Task: estimate the r2SCAN with independent particles and HSE06's gap, at 589 nm result for triclinic K₃Si₃B₂O₁₀Cl (space group P1) (gap: HSE06, wavelength: 589, thickness: 500).
Answer: sub-direct-gap refractive index n(589 nm) 1.59 and optical birefringence at λ = 589 nm (provided ħω is below the direct bandgap) 0.014

Q: What does r2SCAN with independent particles and HSE06's gap, at 589 nm give for orthorhombic Ge₂SiC₃ (space group Cmc2₁) (gap: HSE06, wavelength: 589, thickness: 500)?
A: The sub-direct-gap refractive index n(589 nm) is 2.71 and the optical birefringence at λ = 589 nm (provided ħω is below the direct bandgap) is 0.048.

Task: estimate the r2SCAN with independent particles and HSE06's gap, at 589 nm result for tetragonal perovskite KCdF₃ (gap: HSE06, wavelength: 589, thickness: 500).
Answer: sub-direct-gap refractive index n(589 nm) 1.49 and optical birefringence at λ = 589 nm (provided ħω is below the direct bandgap) 0.004

Task: estimate the r2SCAN with independent particles and G0W0's gap, at 589 nm result for orthorhombic perovskite CaTiO₃ (gap: G0W0, wavelength: 589, thickness: 500).
Answer: sub-direct-gap refractive index n(589 nm) 2.27 and optical birefringence at λ = 589 nm (provided ħω is below the direct bandgap) 0.005

Task: estimate the r2SCAN+rVV10 with independent particles and HSE06's gap, at 589 nm result for monoclinic Zn₂B₂O₅ (space group Cm) (gap: HSE06, wavelength: 589, thickness: 500).
Answer: sub-direct-gap refractive index n(589 nm) 1.69 and optical birefringence at λ = 589 nm (provided ħω is below the direct bandgap) 0.081

Q: What does r2SCAN with independent particles and HSE06's gap, at 589 nm give for CsLuO2 (space group I-42d) (gap: HSE06, wavelength: 589, thickness: 500)?
A: The sub-direct-gap refractive index n(589 nm) is 1.81 and the optical birefringence at λ = 589 nm (provided ħω is below the direct bandgap) is 0.019.

Task: estimate the r2SCAN with independent particles and HSE06's gap, at 589 nm result for NaLi2H3 (space group Immm) (gap: HSE06, wavelength: 589, thickness: 500).
Answer: sub-direct-gap refractive index n(589 nm) 1.82 and optical birefringence at λ = 589 nm (provided ħω is below the direct bandgap) 0.033

Q: What does r2SCAN with independent particles and HSE06's gap, at 589 nm give for tetragonal AgSiF₅ (space group I4̄) (gap: HSE06, wavelength: 589, thickness: 500)?
A: The sub-direct-gap refractive index n(589 nm) is 1.46 and the optical birefringence at λ = 589 nm (provided ħω is below the direct bandgap) is 0.021.